Simulation summary

| Formula | Symmetry | Case | Method | Donor energy level below the bottom of the conduction band [eV] | Depth of the deepest CTL from the closest band edge [eV] | E_f(H_i⁺) at the VBM referenced to H2(g) [eV] |
|---|---|---|---|---|---|---|
| In2WO6 | P212121, no. 19 | H in an interstitial position | r²SCAN, against HSE06's band edges | 0.63 | 0.63 | -2.82 |